DFT results

Task: estimate the DD-RSH-CAM result for the point defect Al_Mg in ordered Mg₀.₇₅Zn₀.₂₅O (Pmmm) (position 1a, x/a = 0, y/b = 0, z/c = 0).
Answer: (+1/0) donor level above the valence band 6.77 eV and (+1/0) donor level below the conduction band 0.03 eV

Task: estimate the r²SCAN result for Ba₁₀Cu₅O₁₇ (P1̄).
Answer: cell volume per atom 16.3 Å3/atom

Q: What does r²SCAN with HSE06 band edges give for Sm on Te's site in Zn2Te3O8 (C2/c) (site 8f at 0.14 0.2 0.05, in the growth that favours it most) (remark: further charges may be stable)?
A: The E_f(q = +1, E_F = E_VBM) is 1.88 eV, the E_f(q = 0, E_F = E_VBM) is 3.12 eV and the E_f(q = -1, E_F = E_VBM) is 4.49 eV.

Task: estimate the r²SCAN result for K₄Mo₂O₆S₂·3H₂O (101̄) (C2/c) (half a layer of O termination above half a layer of H, half a layer of O, O, H, half a layer of H, MoO, H, half a layer of O and K).
Answer: surface energy 0.30 J/m²

Q: What does r²SCAN give for Ge₄In₆Y₁₁ (001) (I4/mmm) (half a layer of Ge termination above 4 Y)?
A: The electron work function is 3.78 eV.

Q: What does r²SCAN give for the (110) surface of magnesium nitrate (Mg(NO₃)₂) (Pa3̄) (half a layer of O termination above half a layer of O and NO, from the bulk band edges)?
A: The electron affinity χ is 4.06 eV.

Q: What does r²SCAN+U give for a chemically disordered alloy of GdTi₀.₃₇₅Ga₀.₆₂₅O₃ (Pnma)?
A: The average Ti–O bond length is 2.04 angstrom and the average Ga–O bond length is 2.00 angstrom.

Q: What does r²SCAN give for the neutral point defect v_Ca in CaGe (Cmcm) (at the Ca-rich extreme)?
A: The formation energy without structural relaxation is 2.22 eV.

Task: estimate the HSE result for CrF₄Sr (101) (I4/mcm) (F termination above Sr, from the bulk band edges).
Answer: ionization potential 4.63 eV

Q: What does HSE give for the (001) surface of SnS2O6F2 (P21/c) (ending in O over F, from the bulk band edges)?
A: The ionization potential is 8.56 eV.

Q: What does r²SCAN give for GeP₄SiZn₂ (101) (I4̄) (Zn termination above P and Ge)?
A: The electron work function is 4.71 eV.

Q: What does r²SCAN give for ordered Mg₀.₅Zn₀.₅S (010) (Pna2₁) (MgZnS₂ termination above MgZnS₂, pattern: 1 of 2 that end so)?
A: The directionally averaged tensile surface stress is 0.1 N/m.

Q: What does HSE give for Ni₃S₈Ta₂ (100) (Pbam) (S termination above Ni, S, S, Ta and S, from the bulk band edges)?
A: The ionization potential is 6.11 eV.

Q: What does r²SCAN with HSE06 band edges give for the point defect F_Se in Al₂Cu₂Se₃Te (C2) (Wyck. 4c, x/a = 0.25, y/b = 0.26, z/c = 0.75)?
A: The (+1/−1) transition level above the valence band is 1.50 eV and the (+1/−1) transition level below the conduction band is 0.59 eV.

Q: What does r²SCAN+rVV10 give for the (11-20) surface of Ba3BiN (P63/mmc) (ending in Ba over BaBiN)?
A: The surface energy is 0.68 J/m².

Q: What does r²SCAN with HSE06 band edges give for the point defect Hᵢ in O₆ScY₃ (Cmc2₁) (under the most favorable growth conditions for the defect)?
A: The defect formation energy E^f for a mid-gap Fermi level is 0.91 eV.